Calculated properties

## 0.5 ML O(3-fold hollow)/Mo(110)-(2×1), surface Mo atom (bonded to O and 10 Mo, and to O of the adsorbate; 1.0 Å below the adsorbate-free surface's top heavy atom) beside reacted Hf(OtBu)4 (split into C12H27HfO3 (on O) and C4H9O (on Mo)), coverage 0.55 per nm²
r2SCAN on r2SCAN+rVV10 geometries results
remark: other products may be lower
Mo Bader charge (ground state): 0.62 e
net Bader charge of the core-ionized molybdenum atom, core-hole charge included: 0.19 e

## amorphous In-Ga-Zn oxide (In:Ga:Zn = 10:1:1), O atom (bonded to 3 In and 1 Ga; 2.90 Å from the defect) at an O vacancy holding two H (charge 0; as two H on metals; the missing O was bonded to 2 Ga and 1 Zn; nearest metals Ga at 1.6 Å, Ga at 2.1 Å, Zn at 2.1 Å, Ga at 3.2 Å and In at 3.5 Å)
DFT-r2SCAN results
remark: such values missed their lab check; a learned potential made the glass; includes a lasting rearrangement of the glass
¹⁷O quadrupole coupling C_Q (eQV_zz/h): -2.01 MHz
electric field gradient asymmetry parameter: 0.38

## reaction Cu(P(CH3)3)Cp(g) + 1/2 chd(g) → Cu(s) + 1/2 C6H6(g) + CpH(g) + P(CH3)3(g), chd: 1,3-cyclohexadiene
r2SCAN+rVV10//rev-vdW-DF2 results
remark: this method missed its lab check, putting depositions too far uphill
electronic energy of reaction: -0.38 eV
ΔG_rxn (200 °C, each gas at 1 bar): -1.05 eV
ΔG_rxn (300 °C, each gas at 1 bar): -1.17 eV
ΔG_rxn (400 °C, each gas at 1 bar): -1.29 eV

## alpha-gallium nitride, S_N-Li_Ga complex, net spin 1 μB at charge 0 and 0 μB at charge -1
DFT-r2SCAN results
remark: such barriers missed their lab check, and real ones can be far lower
classical electron capture barrier at charge 0 from the configuration coordinate diagram: 0.74 eV

## bare hexagonal La2O3(0001), ordered monolayer of the alcohol C4H10O (R-OH → RO* + H*, R = butyl, H* on a surface anion), 4.99 molecules per nm², 2 per cell
r2SCAN+rVV10 on rev-vdW-DF2 geometries results
remark: not checked against measurements; includes a rearrangement of the surface
energy of reaction per attached molecule starting from the unfunctionalised substrate and the gas (negative if downhill): -1.62 eV

## Pd2Si [P-62m], Al migration by the vacancy mechanism, on Pd's site, paired with a vacancy of Pd, rich limits set by the pure elements or spontaneous vacancies, ignoring other compounds
RPBE on r2SCAN geometries results
remark: the same calculation in r2SCAN missed its lab check; diffusion in real samples may be far faster
Q with thermal equilibrium vacancies (Pd-rich limit): 2.30 eV
Q with thermal equilibrium vacancies (Si-rich limit): 1.31 eV

## cubic cobalt aluminide [Pm-3m, #221], randomly located aluminum vacancy defects (V_Al), 11.8 per 100 lattice sites, or 24% of the Al sites, begun with parallel moments
DFT-PBEsol results
remark: not fully relaxed
RMS atomic displacement from lattice sites: 0.26 angstrom
maximum principal strain across cells, referenced to the volume-matched perfect crystal, with an uncertainty of up to 2 percentage points: 0.9 %

## one additional H atom incorporated in an amorphous Ru37Ta37N26 matrix, in one cell, at the most stable site, with nearby atoms Ru 1.68, Ta 2.01, Ta 2.10 Å away, without zero-point energy
DFT-r2SCAN results
remark: not checked against measurements; a learned potential made the glass
E_sol (most stable site, per atom, vs. H2 gas): -0.33 eV

## reaction Ru(EtCp)2* → Ru(cyclo[C(CH2CH3)CCHCHCH])(EtCp)* + H* on Ru(10-15) precovered with 5.9 O per nm², 1.69 nm² cell
harmonic transition-state theory on rev-vdW-DF2 results
remark: this method missed its lab check on clean surfaces' barriers; the layer rearranges into a higher form than its reference, and a lower one may exist; an adsorbate's ring lies on the surface, and has nearly left its metal; an adsorbed state may be short-lived; the search may have missed a lower arrangement of the layer; may be too fast, as any rise to the separated fragments isn't counted
log10 k_fwd (s⁻¹) at 200 °C: 6.3
log10 k_fwd (s⁻¹) at 300 °C: 7.6
log10 k_fwd (s⁻¹) at 400 °C: 8.5

## reaction of BCl2OCH3 with CH3OH to form BCl(OCH3)2 and HCl in the gas phase
ωB97M-V//ωB97X-D3(BJ) results
H(products) − H(reactants) at 298 K: -55.9 kJ/mol
ΔGr at 1 bar and 100 °C: -47.2 kJ/mol
ΔGr at 1 bar and 200 °C: -44.8 kJ/mol
ΔGr at 1 bar and 300 °C: -42.5 kJ/mol
ΔGr at 1 bar and 400 °C: -40.2 kJ/mol

## α-quartz GeO2 [P3121], Y on Ge's site, net spin 2 μB at charge +1 and 1 μB at charge 0
DD-r2SCAN results
remark: it has rearranged away from the named sites; the same atoms are lower as another defect; the spin is unsure; such values missed their lab check
vertical emission energy for recombination of a conduction band electron with the defect in charge state +1: 3.33 eV
vertical optical ionization energy, electron to the conduction band, initial charge state 0: 6.88 eV
vertical optical emission energy, defect to valence band, charge 0 before capture: 0.94 eV
Franck-Condon photoionization energy for hole release from charge +1: 4.50 eV

## porous organosilicate glass (SiCOH) with a CH3:Si ratio of 2:3 (Si27C18O45H54 model), reaction Si-CH3 + H2S → Si-SH + CH4 of one molecule with one Si-CH3 bond, at one 1.84 Å bond picked as typical, with the attacked Si bonded to 3 O and 1 C, and the leaving C to 3 H and 1 Si at angles of 110°, 111° and 111° to the bond
rev-vdW-DF2 on r2SCAN+rVV10 geometries results
remark: not checked against measurements; the glass is a bond-switching model
pre-reactive complex energy relative to the separated reactants (free molecule and empty glass): -0.36 eV

## gas-phase reaction Hf(MeCp)2(CH3)2 + cyclo[OSiH2OSiH2OSiH2] → Hf(OSiH2OSiH2OSiH2(cyclo[C(CH3)CHCHCHCH]))(MeCp)(CH3)2, second reactant: a molecular model of a siloxane ring of three Si; surface modeled: silica
PW6B95-D3(BJ)//ωB97X-D3(BJ) results
remark: not checked against measurements
H(products) − H(reactants) at 298 K: 63.5 kJ/mol

## amorphous GaZnO_x (Ga/Zn = 1/1), Ga atom (with a share of the trapped electrons; neighbours O at 1.89, 1.89 and 1.90 Å; nearest metal Zn at 2.51 Å; 3.22 Å from the defect) at interstitial H (charge -1; as a hydroxyl; nearest metals Zn at 2.5 Å, Ga at 2.5 Å, Zn at 2.5 Å, Ga at 2.6 Å and Ga at 3.0 Å)
LAK on r2SCAN geometries results
remark: such values missed their lab check; a learned potential made the glass; metals trap two of the electrons; includes a lasting rearrangement of the glass
⁷¹Ga quadrupole coupling constant (C_Q): -14.0 MHz
electric field gradient asymmetry parameter: 0.43

## amorphous InGaO_x (In/Ga = 3/1), Ga atom (bonded to 4 O; to 5 O without the defect; 2.10 Å from the defect) at an O vacancy (charge +2; the missing O was bonded to 2 In and 2 Ga; nearest metals Ga at 2.0 Å, Ga at 2.1 Å, In at 2.6 Å, In at 2.7 Å and In at 3.6 Å)
DFT-r2SCAN results
remark: not checked against measurements; a learned potential made the glass; without the cell's charged background, about 0.2 eV higher per unit of positive charge; with the core hole its sign may differ
initial-state ΔBE(Ga 1s) vs. the Ga mean in the defect-free film: 0.33 eV
Ga 1s binding energy shift in the initial-state approximation, relative to the same atom without the defect: 0.12 eV

## otherwise bare Si(001)-(2×1) strained +3.0% in plane, reaction SiH3* → SiH2* + H* (decomposition of an adsorbed fragment; the group's H moves to a surface Si atom that is two bonds from its site) at the two atoms of one dimer (Si-SiH3 and Si-H), 2.51 nm² cell
r2SCAN+rVV10 results
remark: a bare dimer is flat rather than buckled in some state; its electronic state is in doubt; on this stretched face a flat dimer may be lower
ZPE(final state) − ZPE(initial state): -0.04 eV

## SiH2I2* → SiH2I* + I* on Cl-precovered, Si-terminated tetragonal WSi2(112) (8.0 Cl/nm²), 1.24 nm² cell
optB88-vdW//rev-vdW-DF2 results
remark: the same calculation in rev-vdW-DF2 missed its lab check on clean surfaces' barriers; the surface itself rearranges; the layer rearranges into a higher form than its reference, and a lower one may exist; the layer has a lower arrangement that the search missed; counts from the reactant's rearranged layer; the top may be too high, as its layer is in a higher form than the reactant's; may include a further rebuilding of the surface; no saddle, and the path may rise further
ΔE from the separately adsorbed products to the top of the proposed path: 2.71 eV

## amorphous In-Ga-Zn-O (In:Ga:Zn = 1:3:2), metal with a share of the trapped electrons at an O vacancy holding one H (charge -1; with two electrons trapped on metals)
r2SCAN ΔSCF results
remark: not checked against measurements; a learned potential made the glass; without the cell's charged background, about 0.2 eV higher per unit of positive charge; some sites may ionize in a larger cell; some sites aren't minima in HSE06; some sites include a lasting rearrangement of the glass; most sites are probably less stable than at charge +1
site-averaged Ga 2p CLS (22 Ga sites, site BE minus mean Ga BE in the defect-free film): -0.52 eV
minimum Ga 2p core-level binding-energy shift over 22 Ga sites (relative to the Ga mean in the defect-free film): -1.29 eV
Ga 2p core-level binding energy shift relative to the Ga average in the defect-free film (maximum over 22 sites where the atom is Ga): 0.08 eV

## zinc-blende gallium arsenide [F-43m, #216], Vac_Ga-Si_As complex, net spin 0 μB at charge -2 and 1 μB at charge -3
DFT-HSE06 results
remark: the pair isn't bound at some charges
trap level Et − Ev (2−/3−): 1.16 eV
trap depth Ec − Et (2−/3−): 0.19 eV

## amorphous SiO2 with 4.1 Si-CH3 per nm², surface O atom (bonded to 2 Si, and to Hf of the adsorbate; 1.5 Å below the adsorbate-free surface's top heavy atom) beside intact adsorbed Hf(OEt)4, coverage 0.34 per nm²
r2SCAN ΔSCF on r2SCAN+rVV10 geometries results
remark: its lab check passed, but had no case like this; one small patch, and a learned potential made the glass
BE(O 1s) relative to E_vac of the surface prior to adsorption (single-line experimental calibration): 537.34 eV
O 1s relative binding energy (substrate line set to zero): 0.01 eV
initial-state part of BE(O 1s) − BE(substrate O 1s): 0.06 eV
final-state contribution to the O 1s core-level shift relative to the substrate peak: -0.05 eV

## Co occupying Ni sites at the coincidence-lattice interface of NiAl(110) against Ta-terminated TaN(0001) (WC structure), most stable site, one solute atom per 1.51 nm², matched at 13:20 surface cells, rotated by 16.1°, TaN strained by 1.5% and -0.6%
DFT-r2SCAN results
remark: an idealized interface, with no sites tried inside the TaN
smallest Co-Al spacing around the Co solute: 2.42 angstrom
smallest Co-Ta spacing around the Co solute: 2.64 angstrom
smallest Co-Ni spacing around the Co solute: 2.89 angstrom
local magnetic moment of the Co solute from Hirshfeld analysis: 1.32 μB
V_Voronoi of the Co solute: 13.1 Å³

## C11b MoSi2 with Al substituted on Si sites at the (114)[1-10] symmetric tilt grain boundary, one solute atom per 0.81 nm²
DFT-r2SCAN results
remark: not checked against measurements
solute binding energy at the most stable site relative to a substitutional site in bulk MoSi2, negative if bound: -0.03 eV

## α-germanium, Vac_Ge-Ga_Ge complex, at the measured lattice, charge 0, spin 1/2, about Cs symmetry, nucleus: Ge with 3 Ge at 2.47 to 2.48 Å, with the most spin
DFT-HSE06 results
remark: sensitive to the k-mesh; rough, as it's sensitive to the k-mesh; the isotropic part lacks core polarization
⁷³Ge Fermi contact hyperfine interaction: -195 MHz
⁷³Ge dipolar hyperfine constant T (A∥ = a_iso + 2T): -17.3 MHz

## the first transition state in the aqueous cleavage of the Si-O bond of Si(OH)F2-OSiH3 (a cluster model of SiO2) by F⁻, 4 further explicit waters, etchant at 1 mol/L, associative path; at this point: Si-F forms
B3LYP-D4/C-PCM results
remark: the vibrations don't confirm a saddle
Si–O distance to the leaving group: 1.613 angstrom
modulus of the imaginary frequency ωi: 19 1/cm
silicon–fluorine separation along the forming bond: 2.418 angstrom
entering group–reaction centre–leaving group angle: 79 deg

## Ti replacing Si at the coincidence-lattice interface between Si-terminated CoSi2(111) and N-terminated TaN(0001) in the WC structure, one solute atom per 0.86 nm², matched at 7:12 surface cells, rotated by 10.9°, TaN strained by -2.2% and -2.2%
DFT-r2SCAN results
remark: this method missed its lab check; an idealized interface, with no sites tried inside the TaN; a lower structure may exist; the clean interface may be only metastable; the conductor would break within itself first; the fracture surfaces are metastable
Rice-Wang ΔW_sep per solute, solute retained on the cleaved TaN surface (< 0 embrittling): -0.77 eV
shift in the work of separation per unit interface area due to segregation, for cleavage leaving the solute on TaN: -0.14 J/m^2

## amorphous In-Ga-Zn-O (In:Ga:Zn = 2:1:3), O atom (bonded to 1 In, 1 Ga and 2 Zn; 3.45 Å from the defect) at two interstitial H from a split H2 (charge 0; as one H on metal and a hydroxyl; the metals nearest to either H are Zn at 1.7 Å, Zn at 1.8 Å, Zn at 2.2 Å, In at 2.6 Å and In at 2.8 Å)
DFT-r2SCAN results
remark: not checked against measurements; a learned potential made the glass; with the core hole its sign may differ
initial-state ΔBE(O 1s) vs. the O mean in the defect-free film: -0.06 eV
O 1s binding energy shift in the initial-state approximation, relative to the same atom without the defect: -0.03 eV

## single Ni adatom on monolayer WS2
DFT-PBEsol results
remark: the same calculation in r2SCAN+rVV10 missed its lab check on barriers
adatom migration barrier for hopping in the most favourable direction: 0.973 eV

## monoclinic zirconia, Vac_O-Al_Zr complex, charge +2, spin 1/2, on the O site with 3 Zr at a mean 2.09 Å, about C1 symmetry, nucleus: Zr with 7 O at 2.04 to 2.28 Å, 4.73 Å from the atom with the most spin
DFT-HSE06 results
remark: the isotropic part is numerically unsure by about 3 MHz; the isotropic part lacks core polarization
a_iso(⁹¹Zr): -3.37 MHz

## tetragonal iridium oxide [P42/mnm, #136], Zn_i diffusion
DFT-r2SCAN results
remark: a structure wasn't relaxed in its final electronic state
Bader charge on Zn in the most stable configuration: 1.27 e
Zn magnetic moment in the lowest-energy configuration: 0 μB
relaxation volume in the lowest-energy state: 11.5 Å³
d_min(Zn-O) in the lowest-energy configuration: 1.95 angstrom
d_min(Zn-Ir) in the lowest-energy configuration: 2.51 angstrom

## hexagonal osmium [P63/mmc, #194], platinum on an osmium site at an I2-type (0001) stacking fault
DFT-r2SCAN results
Q_Bader(Pt), site nearest the fault plane: -0.47 e
nearest-neighbour distance of Pt at the site closest to the fault plane: 2.716 angstrom
QTAIM charge of Pt at a site remote from the fault: -0.47 e
shortest interatomic distance to Pt at a site far from the fault: 2.703 angstrom
relaxation volume Ω_rel in the bulk-like region distant from the fault: 1.0 Å³

## HCO(ads) → CH(ads) + O(ads) on Ti5Si3(0001) with mixed Si/Ti termination
harmonic transition-state theory on optB88-vdW//rev-vdW-DF2 results
remark: the same calculation in rev-vdW-DF2 missed its lab check on barriers; the program warned about an electronic state
log10 k_fwd (s⁻¹) at 200 °C: 9.6
log10 k_fwd (s⁻¹) at 300 °C: 10.2
log10 k_fwd (s⁻¹) at 400 °C: 10.7

## amorphous In-Ga-Zn oxide (In:Ga:Zn = 1:3:6), In atom (bonded to 5 O; 3.62 Å from the defect) at an O vacancy (charge +2; the missing O was bonded to 1 Ga and 2 Zn; nearest metals Zn at 2.3 Å, Zn at 2.4 Å, Ga at 2.5 Å, Zn at 2.9 Å and Ga at 3.0 Å)
HSE06 on r2SCAN geometries results
remark: such values missed their lab check, which had only other elements; a learned potential made the glass
¹¹⁵In quadrupolar coupling constant C_Q: 183 MHz